Task: estimate the DFT (PBEsol) result for a (110)-oriented surface of ScPtPdIn intermetallic (F-43m) (4.6 Å film) (remark: doubtful).
Answer: density of states within about 0.2 eV of the Fermi energy 0.598 states/eV per atom